## CBr4N2S3 (Pna21), at 3 gigapascals
optB88-vdW results
minimum optical phonon frequency ω_min at the Γ point (imaginary modes negative): 39.11 cm-1